First-principles data

Zr₂Ti₂NbN₅ (R3m) by mBEEF → density of states within about 0.4 eV of the Fermi level 0.393 states/eV per atom
Mg3Ga (P-6m2), (11-20) surface, 7.9 Å film by DFT-PBEsol → surface energy 0.72 J/m²
BaPbSn₂O₆ (Pmm2), Sr at the Ba position, 1 in 4 by DFT-PBEsol → substitution energy 0.01 eV
Cs2SnBrI3 (Immm) by rMS-RPBEl (remark: doubtful: it includes the strain energy of another functional's geometry) → energy of formation -1.21 eV per atom
Ag3Cu4 (Cm), (010) surface, 6.9 Å film by r2SCAN+D3(BJ)-ATM+SOC (remark: doubtful: it includes the strain energy of another functional's geometry) → surface energy 1.55 J/m²
NbPt₂ (Immm), (110)-oriented surface, 6.8 Å film by DFT-PBEsol → surface energy 2.13 J/m²
Sc4AsS2 (Cmcm) by DFT-r2SCAN → energy of formation -1.69 eV per atom
SnGeTe₂ (Cm) by optB86b-vdW (remark: doubtful: it includes the strain energy of another functional's geometry) → energy of formation -0.22 eV per atom
TiCl₂ (Fmm2), 2D slab, 2 layers by DFT (LDA) → electron affinity 3.58 eV
Heusler TiCo₂Al (Fm3̄m), Fe at the Co position, 1 in 16 by DFT-r2SCAN (remark: doubtful: it includes the strain energy of another functional's geometry) → substitution energy 0.60 eV
TaRh2Ni (I4/mmm), (100) surface, 7.7 Å film by DFT-PBEsol → density of states within about 0.2 eV of the Fermi level 0.883 states/eV per atom
NaAuC₂ (P4/mmm), (110)-oriented surface, 5.3 Å film by DFT-r2SCAN → electron affinity 3.42 eV
V₂Sn₃Te₁₀ (C2/m) by MACE-MPA-0 (machine-learned potential) → energy of formation -0.22 eV per atom
BaCuGa₂ (Cmcm), (001)-oriented surface, 7.1 Å film by MACE-MPA-0 (machine-learned potential) → surface energy 0.67 J/m²
PtSnMoS₆ (P312), 2D slab, 3 layers by DFT-r2SCAN → electron affinity 5.73 eV
Sc2CuGa3 (P3m1), (11-20) surface, 4.2 Å film by DFT-r2SCAN → mean distance to the nearest neighbour 2.594 Å, distance between the film's outermost nuclei 2.465 Å, shortest distance between two atoms 2.512 Å
Ba2Sn3O8 (C2/m), (110) surface, 11.4 Å film by HSE12 → theoretical smallest direct gap 4.147 eV
Fe₃Pt₂Ni (P4/mmm) by EAM (force field) → shear modulus (Hill average) 37.22 GPa, Young's modulus (Hill average) 103.3 GPa, elastic constant C11 271.5 GPa, elastic constant C12 137.9 GPa, elastic constant C13 176.8 GPa, elastic constant C33 158.2 GPa
Sn3Ge5Se5Te3 (Pm), neutral Ge vacancy (site 1 of 5), 32-atom cell by DFT (LDA) → theoretical gap between filled and empty levels 0.000 eV
A15 Nb3Pt (Pm-3n), Lu substituting for Pt, 1 in 8 by r2SCAN-L (remark: doubtful: it includes the strain energy of another functional's geometry) → substitution energy 2.70 eV
BaCrS₂ (P4/nmm), Cu at the Cr position, 1 in 8 by SCAN+rVV10 → theoretical widest gap near the Fermi level 0.349 eV, theoretical gap between filled and empty levels 0.000 eV
Sc₄ZrPd₅ (P4/mmm), (110)-oriented surface, 4.6 Å film by DFT-r2SCAN → work function 3.43 eV
Y₃PtZn₂ (P3̄m1), neutral H at an interstitial site, 36-atom cell, from the pure elements by SevenNet-0 (machine-learned potential) → defect formation energy -0.36 eV
Ba₄N₂F (R3̄m), As at the N position, 1 in 8 by DFT-HSE06 → density of states within about 0.4 eV of the Fermi level 0.203 states/eV per atom